{"formula": "Rb2HfO3", "sg": "Pnma", "xc": "HSE06 hybrid DFT", "calculated lowest direct bandgap [eV]": 5.05}
{"formula": "Ag₂CdSnSe₂S₂", "sg": "C2, no. 5", "xc": "HSE06 hybrid DFT", "calculated lowest direct bandgap [eV]": 1.19}
{"formula": "Ca₂AsI", "sg": "R3̄m, no. 166", "xc": "HSE06 hybrid DFT", "calculated lowest direct bandgap [eV]": 2.64, "ρ [g/cm^3]": 3.74, "decomposition energy ΔEd (compound minus competing phases) [meV/atom]": -37}
{"formula": "Zn₄TeSe₂S", "sg": "I4̄2m, no. 121", "xc": "HSE06 hybrid DFT", "calculated lowest direct bandgap [eV]": 2.41}